{"formula": "MgO", "sg": "Fm-3m", "case": "B on Mg's site next to interstitial H, in its lowest form at each charge", "xc": "DD-r²SCAN", "remark": "not checked against measurements", "(0/+2) defect level above the top of the valence band [eV]": 4.41, "pressure dependence of the (+2/0) level above EV, d(ET − EV)/dP [meV/GPa]": -6, "∂(E_CBM − ε(+2/0))/∂P [meV/GPa]": 71}
{"formula": "beta-Si3N4", "sg": "No. 176", "case": "P replacing N (PN), N sublattice position coordinated by 3 Si atoms, mean separation 1.74 Å, total spin magnetization 1 μB (charge state -1), 0 μB (charge state -2), metastable state of the -2 defect", "xc": "DD-r²SCAN", "remark": "one charge is never the lowest (negative U)", "(-2/-1) defect level above the top of the valence band [eV]": 5.87, "(-2/-1) defect level below the bottom of the conduction band [eV]": 1.08}
{"formula": "Al7BN8", "sg": "Cm", "case": "W on Al's site, an ordered alloy, on the 4b site with 4 N neighbours at a mean 1.90 Å", "xc": "HSE06", "remark": "spin-orbit coupling matters here, and is left out; less sure for a partly filled d or f shell; the host's gap may be too narrow", "(-1/0) defect level above the top of the valence band [eV]": 3.79, "(-1/0) defect level below the bottom of the conduction band [eV]": 1.27}
{"formula": "corundum (Al2O3)", "case": "Br replacing O (BrO), total magnetic moment 0 μB for q = +5 and 1 μB for q = +4", "xc": "HISS", "remark": "it has rearranged away from the named sites; one charge is never the lowest (negative U); an unsure charge correction; this method missed its lab check", "(+4/+5) defect level above the top of the valence band [eV]": 1.79, "(+4/+5) defect level below the bottom of the conduction band [eV]": 7.65}
{"formula": "bixbyite Y2O3", "case": "Nb replacing Y (NbY), 8a site, CN = 6 (O), d_avg = 2.28 Å", "xc": "r²SCAN with HSE06 band edges", "remark": "less sure for a partly filled d or f shell; the host's gap may be too narrow", "(+1/+2) defect level above the top of the valence band [eV]": 3.69, "(+1/+2) defect level below the bottom of the conduction band [eV]": 1.96, "(0/+1) defect level above the top of the valence band [eV]": 4.53, "(0/+1) defect level below the bottom of the conduction band [eV]": 1.13, "(-1/0) defect level above the top of the valence band [eV]": 5.01, "(-1/0) defect level below the bottom of the conduction band [eV]": 0.64}
{"formula": "InGaZnO4", "sg": "No. 10", "case": "vacancy–N defect pair (VIn–NO), cation-ordered structure, lowest-energy configuration for each charge state", "xc": "DD-r²SCAN", "remark": "depends on the cell's size; not checked against measurements", "(+1/+2) defect level above the top of the valence band [eV]": 2.60, "pressure dependence of the (+2/+1) level above EV, d(ET − EV)/dP [meV/GPa]": -48, "∂(E_CBM − ε(+2/+1))/∂P [meV/GPa]": 71}
{"formula": "freestanding monolayer 2H-MoS2 with NO at the S site", "xc": "HSE06", "remark": "the same atoms are lower as another defect; such values missed their lab check", "(0/+1) defect level above the top of the valence band [eV]": -0.03, "(0/+1) defect level below the bottom of the conduction band [eV]": 2.25, "charge-state transition energy E(+1/0) on the absolute vacuum scale [eV]": -6.41, "(-1/0) defect level above the top of the valence band [eV]": 1.24, "(-1/0) defect level below the bottom of the conduction band [eV]": 0.98, "charge-state transition energy E(0/-1) on the absolute vacuum scale [eV]": -5.13}
{"formula": "BN", "sg": "F-43m", "case": "P on B's site", "xc": "r²SCAN with HSE06 band edges", "remark": "an unsure finite-size correction; the host's gap may be too narrow", "(+1/+2) defect level above the top of the valence band [eV]": 4.31, "(+1/+2) defect level below the bottom of the conduction band [eV]": 1.48}
{"formula": "Bi substitutional at the Se site of freestanding single-layer 2H-WSe2", "xc": "r²SCAN+rVV10", "remark": "such values missed their lab check", "(0/+1) defect level above the top of the valence band [eV]": -0.19, "(0/+1) defect level below the bottom of the conduction band [eV]": 1.89, "charge-state transition energy E(+1/0) on the absolute vacuum scale [eV]": -5.54, "(-1/0) defect level above the top of the valence band [eV]": 0.66, "(-1/0) defect level below the bottom of the conduction band [eV]": 1.04, "charge-state transition energy E(0/-1) on the absolute vacuum scale [eV]": -4.68}
{"formula": "quartz (SiO2)", "sg": "No. 154", "case": "Pt replacing Si (PtSi), total magnetic moment 2 μB for q = 0 and 1 μB for q = -1", "xc": "HSE06", "(-1/0) defect level above the top of the valence band [eV]": 3.35, "(-1/0) defect level below the bottom of the conduction band [eV]": 4.47}
{"formula": "Cu_i in amorphous TiSi2O6", "case": "most stable site in each amorphous cell, cell-averaged", "xc": "DD-PBE0 on r²SCAN geometries", "remark": "not checked against measurements; a learned potential made the glass", "(+1/+2) defect level above the top of the valence band [eV]": 2.89}
{"formula": "GeAsSe", "sg": "Pnna", "case": "interstitial Ru", "xc": "DD-RSH-CAM", "remark": "a lower state may be missing; less sure for a partly filled d or f shell; this method missed its lab check", "(+1/+2) defect level above the top of the valence band [eV]": 0.72, "(+1/+2) defect level below the bottom of the conduction band [eV]": 1.77, "(0/+1) defect level above the top of the valence band [eV]": 0.99, "(0/+1) defect level below the bottom of the conduction band [eV]": 1.49, "(-1/0) defect level above the top of the valence band [eV]": 1.76, "(-1/0) defect level below the bottom of the conduction band [eV]": 0.72}
{"formula": "wurtzite AlN", "sg": "No. 186", "case": "Zn replacing Al (ZnAl), total magnetic moment 1 μB for q = 0 and 0 μB for q = -1", "xc": "r²SCAN", "remark": "this method missed its lab check", "(-1/0) defect level above the top of the valence band [eV]": 0.55, "(-1/0) defect level below the bottom of the conduction band [eV]": 4.36, "lab value": "AlN (wurtzite, P63mc): defect level above the valence band 740 meV (film, for Zn, acceptor, photoluminescence)"}
{"formula": "bixbyite In2O3", "case": "Rh replacing In (RhIn), lowest-energy configuration for each charge state", "xc": "r²SCAN", "remark": "not checked against measurements", "(0/+1) defect level above the top of the valence band [eV]": 0.96, "pressure dependence of the (+1/0) level above EV, d(ET − EV)/dP [meV/GPa]": -1, "∂(E_CBM − ε(+1/0))/∂P [meV/GPa]": 35}
{"formula": "opposite-side S divacancy in free-standing 1T-phase monolayer SnS2", "xc": "dielectric-dependent range-separated hybrid r²SCAN", "remark": "such values missed their lab check", "(+1/+2) defect level above the top of the valence band [eV]": 1.16, "(+1/+2) defect level below the bottom of the conduction band [eV]": 2.42, "charge-state transition energy E(+2/+1) on the absolute vacuum scale [eV]": -6.86, "(0/+1) defect level above the top of the valence band [eV]": 1.79, "(0/+1) defect level below the bottom of the conduction band [eV]": 1.80, "charge-state transition energy E(+1/0) on the absolute vacuum scale [eV]": -6.24}
{"formula": "m-HfO2", "case": "Ir interstitial (Ir_{i}), spin magnetic moments of 1 and 0 μB in charge states 0 and -1, respectively, metastable in charge state 0", "xc": "HSE06", "remark": "one charge is never the lowest (negative U)", "(-1/0) defect level above the top of the valence band [eV]": 3.40, "(-1/0) defect level below the bottom of the conduction band [eV]": 2.32}
{"formula": "Si2ON2", "sg": "No. 36", "case": "Sb replacing Si (SbSi)", "xc": "HSE06", "remark": "a charge may not be stable; an unsure finite-size correction; the carriers may be the host's own; the host's gap may be too narrow; this method missed its lab check", "(-5/-3) defect level above the top of the valence band [eV]": 6.46, "(-5/-3) defect level below the bottom of the conduction band [eV]": 0.13}
{"formula": "zincblende InP", "sg": "No. 216", "case": "Fe interstitial (Fe_{i})", "xc": "DD-RSH-CAM", "remark": "a lower state may be missing; less sure for a partly filled d or f shell; this method missed its lab check", "(+1/+2) defect level above the top of the valence band [eV]": 1.41, "(+1/+2) defect level below the bottom of the conduction band [eV]": 0.05}
{"formula": "ordered Sc0.125Al0.875N", "sg": "No. 8", "case": "Zn interstitial (Zn_{i}), alloy with ordered site occupancies", "xc": "DD-RSH-CAM", "remark": "a lower state may be missing; not converged with the cell's size; a charge may not be stable; this method missed its lab check", "(-1/0) defect level above the top of the valence band [eV]": 5.72, "(-1/0) defect level below the bottom of the conduction band [eV]": 0.30}
{"formula": "N on O's site in amorphous Ga-Zn oxide (Ga:Zn = 2:1)", "case": "at an O site originally bonded to Ga at 1.86 Å, Ga at 1.92 Å, Ga at 2.02 Å", "xc": "HSE06", "remark": "a learned potential made the glass; not checked against measurements, and a related check on crystals missed; one site in one model; includes a lasting rearrangement of the glass", "(-1/+1) defect level above the top of the valence band [eV]": 1.23}
{"formula": "interstitially incorporated Co in H-containing amorphous SiOCN (11% H)", "case": "most stable site in each amorphous cell, cell-averaged", "xc": "r²SCAN+rVV10 on r²SCAN geometries", "remark": "not checked against measurements; the glass is a bond-switching model", "(+1/+2) defect level above the top of the valence band [eV]": 0.71, "(0/+1) defect level above the top of the valence band [eV]": 1.73, "(-1/0) defect level above the top of the valence band [eV]": 3.21}
{"formula": "trigonal Te", "sg": "No. 152", "case": "substitutional Si (SiTe)", "xc": "HSE06", "remark": "an unsure finite-size correction; not converged with the cell's size; spin-orbit coupling matters here, and is left out; this method missed its lab check", "(-2/0) defect level above the top of the valence band [eV]": 0.08, "(-2/0) defect level below the bottom of the conduction band [eV]": 0.65}
{"formula": "wurtzite GaN", "sg": "No. 186", "case": "O–F defect pair (ON–FN), lowest-energy configuration for each charge state", "xc": "DD-r²SCAN", "remark": "the pair may not be bound; its two charges lie on unlike sites or axes; not checked against measurements", "(+1/+3) defect level above the top of the valence band [eV]": 2.26, "pressure dependence of the (+3/+1) level above EV, d(ET − EV)/dP [meV/GPa]": -8, "∂(E_CBM − ε(+3/+1))/∂P [meV/GPa]": 46}
{"formula": "wurtzite ZnO", "sg": "P63mc", "case": "vacancy of Zn, net spin 1 μB at charge -1 and 0 μB at charge -2", "xc": "DD-r²SCAN", "(-2/-1) defect level above the top of the valence band [eV]": 1.61, "(-2/-1) defect level below the bottom of the conduction band [eV]": 1.74}